rhombohedral AlGaP2 (R3m, rhombohedral), (0001) in-plane biaxial strain of -3.6% by DFT-PBEsol => strain energy per atom 33.91 meV atom⁻¹, average of the two in-plane principal stresses (tension taken as positive) -7.690 GPa